Computed values

crystal  space group  functional  result
NbPd2Au  Pm  r2SCAN  absorption of a small sphere in water (400 to 700 nm) 9.4 μm²/μm³; absorption of a small sphere in water (700 to 1350 nm) 3.1 μm²/μm³
Ru3RhGa4  Pmmm  r2SCAN  states at the Fermi level per eV per atom of its element (Ru 4d) 1.54; states at the Fermi level per eV per atom of its element (Rh 4d) 0.48; states at the Fermi level per eV per atom of its element (Ga 4s) 0.016; states at the Fermi level per eV per atom of its element (Ga 4p) 0.12
C₅H₄CuNS  C2/c  HSE06  theoretical band gap 2.79 eV
Y₅Si₂Te₂  Cmce  r²SCAN+rVV10  net spin moment (with spin-orbit coupling) 1.80 μB per formula unit
Ag₅AsS₅  C2/m  r2SCAN  unscreened plasma energy of free electrons 3.62 eV; least unscreened plasma energy over polarisations 3.01 eV; lowest plasmon 17.00 eV; sunlight absorbed by an opaque piece 55 %; daylight through a 10 nm film 43 %; width of hyperbolic range 0.00 eV
Ni₂NbAl  P6₃/mmc  r2SCAN  field gradient Vzz (Ni) 0.68 ×10²¹ V/m²; field gradient's asymmetry (Ni) 0.00; quadrupole coupling size (Ni) 2.65 MHz; highest NQR line (Ni) 1.33 MHz; field gradient Vzz (Nb) -10.3 ×10²¹ V/m²; field gradient's asymmetry (Nb) 0.00
Ba₄AuIn₂  I4/mmm  r2SCAN  electrons per atom (filled shells, Ba 5p) 6.0; band centre from the Fermi level (filled shells, Ba 5p) -14.34 eV; electrons per atom (filled shells, Au 5d) 9.9; band centre from the Fermi level (filled shells, Au 5d) -4.49 eV; electrons per atom (filled shells, In 5s) 1.7; band centre from the Fermi level (filled shells, In 5s) -4.94 eV
LiTl₂AlCl₆  Fm-3m  r2SCAN  energy above hull 27 meV/atom; cohesive energy 3.34 eV/atom; density 4.64 g/cm³; formation energy with spin-orbit coupling -1.585 eV/atom
AgPt₂S₃  P-3m1  HSE06  theoretical band gap 0.94 eV
CaYIr  C2/m  r2SCAN  interband ε2 (3 eV) 12; interband ε2 (5 eV) 5.7
Y2AgIn8  P4/mmm  r2SCAN  shear modulus 23.1 GPa; Young's modulus 61.4 GPa; Poisson ratio 0.33; density 7.40 g/cm³; hydrostatic bulk modulus 59.6 GPa; universal anisotropy index 0.11
Heusler AgAuZn₂  -  r2SCAN  mean Bader charge (Ag) -0.13 e; mean Bader charge (Au) -0.83 e; mean Bader charge (Zn) 0.48 e
Na₂Cr₂US₆  C2/m  r2SCAN  theoretical band gap 0.26 eV
PbMoF₅  C2/c  r²SCAN+U  largest spin moment within a sphere 1.72 μB; mean spin splitting in the top 1 eV of filled states 0.006 eV; mean spin splitting in the bottom 1 eV of empty states 0.050 eV; best other order less best altermagnet -0.2 meV per magnetic atom
Rb₃Li₂MgF₉  P-3m1  HSE06  sizes of the largest moments within atomic spheres (F) 0.49 μB
MgIn3  P4/mmm  r2SCAN  states at the Fermi level 0.43 per eV per atom